DFT results

r2SCAN predicts that SiO2 (space group P3_121) (α-quartz-type) has a Bader charge of O (on the site beside 2 Si) of -1.63 e and a Bader charge of Si (on the site beside 4 O) of 3.27 e.
r2SCAN on r2SCAN+rVV10 geometries predicts that a surface O atom (bonded to Hf, and to Hf of the adsorbate; accepting an H bond from O; level with the adsorbate-free surface's top heavy atom) beside the adsorbed product of the step O-Hf(NEt2)3* + H2O → O-Hf(NEt2)2(OH)* + HNEt2 (earlier: Hf(NEt2)4 binds at O-H and loses NEt2 as HNEt2) on hydroxylated m-HfO2(-111) with terminal and bridging OH coverages of 2.3 and 2.3 nm⁻² (adsorption density 0.76 nm⁻²) (remark: the product may have lower forms) has a Bader atomic charge q(O) in the electronic ground state of -1.24 e and a final-state Bader charge of O, including the core-hole charge of -0.75 e.